First-principles data

BaSn2P2 (R-3m), temperature: 300, mass of: P, mass: 75.0 | Boltzmann equation in r²SCAN+rVV10, with P's mass set to 75 | mean phonon Γ/ω at room temperature (r2SCAN BTE, atomic mass of one species altered) 1.35 % | coherence fraction κ$_{C}$/(κ$_{P}$ + κ$_{C}$) at room temperature from r2SCAN BTE calculations with one element's mass modified 3.16 % | relative weight of four-phonon processes in the scattering of heat-conducting phonons at room temperature after changing the mass of one atomic species (r2SCAN Boltzmann transport) 6.0 % | phonon mean free path at 50% cumulative lattice thermal conductivity at room temperature (BTE, r2SCAN, one element's mass changed) 21.3 nm
Ag$_{3}$K$_{2}$CsAs$_{2}$ (R-3m, no. 166) | r²SCAN+rVV10 | modulus of rigidity 15 GPa | E 39 GPa
FeSi-type MnSi(110) surface | r²SCAN | surface energy γ 1.8 J m⁻²
CeTe$_{2}$I$_{2}$ (C2/m, no. 12) | r²SCAN+rVV10 | computed band gap 0.4 eV